Simulation summary

r2SCAN meta-GGA gives Al3Pt2Nb (space group P4/mmm) a cell volume per atom of 15.1 Å^3/atom.
r2SCAN meta-GGA gives In3Ta5 (space group Cmmm) a density of electronic states g(E) within roughly 0.2 eV on either side of the Fermi level of 0.523 states/eV per atom.
TM predicts that TaTiPt2 (space group P4/mmm) has a formation energy of -0.60 eV per atom.
WC gives MnW2Ti (space group P4/nmm) (+2.4% (001) biaxial strain) a density of electronic states g(E) within roughly 0.2 eV on either side of the Fermi level of 0.568 states/eV per atom, an E(ε) − E(0) of 21.72 meV per atom and an average in-plane stress (σxx + σyy)/2 (tensile > 0) of 10.29 GPa.
SevenNet-l3i5 (machine-learned potential) predicts that Cu2BaGe (space group P6_3/mmc) has an elastic tensor component C44 of 9.55 GPa, a Poisson's ratio (Voigt–Reuss–Hill average) of 0.336, a longitudinal sound speed in the polycrystalline material of 3.592 km s⁻¹, a transverse sound velocity vt of the polycrystalline aggregate of 1.785 km s⁻¹ and a Debye temperature ΘD from the average sound velocity of 211.5 K.
DFT (PBEsol) predicts that Ir2MnTa (space group Pmmm) (-0.75% (001) biaxial strain) (remark: not the ground state) has a distance from Mn to its farthest first-shell neighbor of 2.748 angstrom and a (001) out-of-plane strain of 0.849 %.
DFT (PBEsol) gives Ni2CuIn2 (space group P3m1) a density of 8.732 g/cm³, a nearest-neighbor distance averaged over all atoms of 2.475 angstrom, an a-axis lattice constant of 4.226 angstrom, a unit-cell parameter c of 5.048 angstrom and an average nearest-neighbor distance at the 11-coordinate Cu site of 2.732 angstrom.
HISS gives NbCo6Ag5 (space group Cmmm) (remark: doubtful) a cell volume per atom of 15.5 Å^3/atom.
DFT (PBEsol) gives TaNa2CsSe3O (space group Cm) a formation energy of -1.34 eV per atom.
HSE06 hybrid DFT gives Zn4SeSTe2 (space group Aem2) a cell volume per atom of 25.0 Å^3/atom.
BEEF-vdW predicts that Hg5Se4Te (space group P3m1) (uniaxial [0001] strain of -1.5%) has an E(ε) − E(0) of 1.123 meV per atom and a σ (uniaxial, tension positive) of -0.710 GPa.
In experiments on Nb2O5 (orthorhombic, Pbam) at ambient pressure, the band gap is 3.5 eV. HSE06+D3 gives Nb2O5 (space group P-1) (under 12 GPa pressure) a calculated min. direct gap of 3.744 eV and a directionally averaged hole effective mass (harmonic mean) of 1.025 m_e.
r2SCAN meta-GGA predicts that La3AsOS2 (space group C2/m) has a cell volume per atom of 25.3 Å^3/atom.
rev-vdW-DF2 gives Mo3TaSe8 (space group P-6m2) a density of electronic states g(E) within roughly 0.4 eV on either side of the Fermi level of 0.223 states/eV per atom.
AM05 gives Ni5Os4 (space group I4/mmm) (remark: doubtful: it includes the strain energy of another functional's geometry) a formation energy of 0.16 eV per atom.
PET-OMat-S (machine-learned potential) gives Mo2Ti (space group P6_3/mmc) a cell volume per atom of 16.9 Å^3/atom.
HSE06 hybrid DFT gives Zr3TiC2Sn2 (space group P3m1) a frequency of the lowest Γ-point optical mode (negative values denote imaginary frequencies) of 68.88 cm⁻¹.
SevenNet-0 (machine-learned potential) predicts that AgBaPO4 (space group P-42_1m) has a highest phonon frequency at q = 0 for the cell used in the calculation of 955.5 cm⁻¹ and a ΔE vs. I-4 order of 53.03 meV per atom.
r2SCAN meta-GGA gives LiMnIrO6 (space group P312) (remark: doubtful) a density of electronic states g(E) within roughly 0.4 eV on either side of the Fermi level of 0.370 states/eV per atom and a largest local spin magnetic moment μ_spin of 2.639 Bohr magnetons.
HSE06 hybrid DFT predicts that B5N3As2 (space group Cm) has a calculated min. direct gap of 1.049 eV.
TM gives Bi2Cr2Ra (space group I4/mmm) (under 0.5 GPa pressure) a total magnetic moment per atom of 0.00 Bohr magnetons per atom.
SevenNet-l3i5 (machine-learned potential) predicts that Ta6NiAs2 (space group P-62m) has a bulk elastic modulus of 198 GPa.
SOGGA11 gives PdCo3V2 (space group C2) a density of electronic states g(E) within roughly 0.2 eV on either side of the Fermi level of 1.518 states/eV per atom, a degree of spin polarisation around EF of -34.71 % and a largest local spin magnetic moment μ_spin of 0.978 Bohr magnetons.
r2SCAN meta-GGA gives ZnNi2Sc2 (space group Immm) (-2.25% biaxial strain parallel to (010), zero out-of-plane strain) a density of electronic states g(E) within roughly 0.2 eV on either side of the Fermi level of 0.586 states/eV per atom, an E(ε) − E(0) of 14.57 meV per atom and an average in-plane stress (σxx + σyy)/2 (tensile > 0) of -6.602 GPa.